ThCu2As2 [Pnma], slab: large by RPBE (remark: +0.47 eV on another face) -> E_ads(H) − E_ads(CO) (RPBE) 0.74 eV